Simulation summary

rhombohedral Ag2Cu4Al [R3m, no. 160] was studied in PBEsol, where its density ρ equals 8.687 g/cc, its average nearest-neighbor distance ⟨dNN⟩ equals 2.562 angstrom, its lattice parameter a equals 2.726 angstrom, its c equals 44.29 angstrom and its average distance from the Ag site to its 12 nearest neighbors equals 2.779 angstrom.

Within MACE-MPA-0 (machine-learned potential), Ca2RuCuO6 [R3] is found to have a lowest zone-center optical phonon frequency (negative if imaginary) of 136.1 cm⁻¹.